monoclinic hafnium oxide in P2_1/c, La_Hf-Y_Hf associate, charge -1, spin 1/2, about C1 symmetry, nucleus: O with 3 Hf at 2.13 to 2.21 Å and 1 La at 2.43 Å, 4.44 Å from the atom with the most spin
functional: DD-PBE0 on HSE06 geometries
remark: this charge is never the stable one
isotropic ¹⁷O hyperfine coupling a: -3.30 MHz
axial ¹⁷O hyperfine coupling b (A∥ = a + 2b): -2.21 MHz
quadrupole coupling eQVzz/h of ¹⁷O: 0.94 MHz
net spin on the atom (in its Voronoi cell): 0.012 electrons